Simulation summary

* InAsS4 [I-4]: DFT-r2SCAN elastic Debye temperature 202.3 K
* Cd3PCl3 [Pm]: DFT-HSE06 elastic Debye temperature 154.5 K
* gamma-MoC [P-6m2]: DFT-PBEsol elastic Debye temperature 817.2 K; vs measured: MoC (phase not stated): Debye temperature 620 K
* LaPdAl intermetallic [Pnma]: DFT-PBEsol elastic Debye temperature 235.2 K
* barium gallium germanide Ba<sub>3</sub>Ga<sub>2</sub>Ge<sub>2</sub> [Immm]: DFT-r2SCAN elastic Debye temperature 223.2 K
* La4PTe3 [R-3m]: PET-OMat-S (machine-learned potential) elastic Debye temperature 217.6 K
* ZnPo [P63mc]: PET-MAD-S 1.6 (machine-learned potential) elastic Debye temperature 168.8 K
* SrRh2SiGe [I4mm]: PET-MAD-S 1.6 (machine-learned potential) elastic Debye temperature 371.0 K
* lithium silver chloride Li<sub>3</sub>AgCl<sub>4</sub> [R3m]: WC elastic Debye temperature 155.4 K
* Y<sub>3</sub>Sb<sub>2</sub>Se [Immm]: DFT-r2SCAN elastic Debye temperature 296.2 K
* Sr2MnWO6 [P21/c]: DFT-PBEsol (remark: not the ground state) elastic Debye temperature 402.1 K
* ordered Hf<sub>0.5</sub>Ti<sub>0.5</sub>GeO<sub>4</sub> [C2/m], same cell size and shape as HfSnGe<sub>2</sub>O<sub>8</sub>: DFT-r2SCAN elastic Debye temperature 649.8 K
* Sr2ZrPbO6 [C2/m]: DFT-r2SCAN elastic Debye temperature 441.7 K
* gallium bismuth selenide GaBiSe<sub>2</sub> [C2/c]: MACE-MPA-0 (machine-learned potential) elastic Debye temperature 150.1 K
* Ta [Cccm]: DFT-PBEsol elastic Debye temperature 254.1 K; vs measured: Ta (bcc, Im-3m): Debye temperature 240 K
* titanium iron cobalt germanide TiFeCoGe [F-43m]: DFT-PBEsol elastic Debye temperature 457.9 K